- NaSrMoReO8 (I-4, No. 82): HSE06 computed minimum direct energy gap 4.77 eV, density ρ 4.94 g/cm3, decomposition energy ΔEd (compound minus competing phases) 28 meV per atom
- Tm3TaPt12 (P4/mmm): r2SCAN shear modulus G 94 GPa, elastic modulus (E) 247 GPa